{"formula": "Cd4Pb3S6Se", "sg": "R3m", "case": "on the lattice of Cd4Hg3S6Se", "xc": "DFT (PBEsol)", "electron effective mass [electron masses]": 0.31}
{"formula": "β-Al2TiO5", "sg": "#63", "xc": "DFT (r2SCAN)", "electron effective mass [electron masses]": 2.55}
{"formula": "Cd2Zr3O8", "sg": "#12", "case": "+0.5% biaxial strain in the (010) plane", "xc": "DFT (PBEsol)", "electron effective mass [electron masses]": 0.47}
{"formula": "YAsO4", "sg": "#14", "xc": "TASK", "electron effective mass [electron masses]": 0.54}